First-principles data

- luzonite Ga0.75Al0.25As, substitutional chlorine impurity at the arsenic site, alloy with ordered site occupancies: DD-RSH-CAM distance from the Cl atom to its nearest neighbour, Al (charge +2) 2.36 Å, displacement of the Cl atom from the lattice site (charge +2) 0.14 Å, distance from the Cl atom to its nearest neighbour, Al (charge 0) 2.24 Å, displacement of the Cl atom from the lattice site (charge 0) 0.97 Å